formula	space group	case	functional	result
rhombohedral Ba₂SbBr	R3̄m, no. 166	-	HSE06	calculated density 4.607 g/cm³; mean nearest-neighbor separation 3.459 Å; lattice constant a 5.011 Å; average Sb-site bond length (6 nearest neighbors) 3.413 Å
cubic CaCu₄In	F4̄3m, no. 216	+2% equibiaxial strain in (110)	r²SCAN	calculated density 7.115 g/cm³; mean nearest-neighbor separation 2.670 Å; distance from indium to the closest atom in its first coordination shell 2.946 Å; d_max from In to its first coordination shell 3.158 Å; lattice strain Δd/d_0 of the (110) planes -1.528 %
tetragonal Cd₄N₃	I4/mmm, no. 139	-	PBEsol	calculated density 8.000 g/cm³; mean nearest-neighbor separation 2.326 Å; lattice constant a 4.651 Å; unit cell dimension c 9.436 Å; average Cd-site bond length (first coordination sphere) 2.333 Å
CrMoPAs3	Cm	-	r²SCAN	calculated density 7.256 g/cm³; mean nearest-neighbor separation 2.444 Å; lattice constant a 8.809 Å; length of lattice vector b 3.232 Å; unit cell dimension c 7.506 Å; lattice angle β of the conventional cell 120.1 deg
rhombohedral Sr₃Al₂O₆	R3̄c, no. 167	-	r²SCAN	calculated density 4.072 g/cm³; mean nearest-neighbor separation 1.912 Å; lattice constant a 9.761 Å; unit cell dimension c 12.24 Å; average Al-site bond length (3 nearest neighbors) 1.696 Å
Ni2S3	R-3	-	r²SCAN	calculated density 4.658 g/cm³; mean nearest-neighbor separation 2.283 Å; lattice constant a 5.815 Å; average S-site bond length (4 nearest neighbors) 2.297 Å
monoclinic Pb₂CdS₂Se	C2/m, no. 12	-	HSE06	calculated density 7.275 g/cm³; mean nearest-neighbor separation 2.810 Å; lattice constant a 7.264 Å; length of lattice vector b 12.45 Å; unit cell dimension c 7.261 Å; lattice angle β of the conventional cell 111.3 deg
rhombohedral Al₂NO	R3̄m, no. 166	-	PBEsol	calculated density 3.653 g/cm³; mean nearest-neighbor separation 2.106 Å; lattice constant a 2.992 Å; unit cell dimension c 14.77 Å; average Al-site bond length (6 nearest neighbors) 2.121 Å